Calculated properties

compound & symmetry & theory & energy of formation [eV/atom] \\
\hline
SmPdSb$_2$ & P4/nmm & r2SCAN & -0.92 \\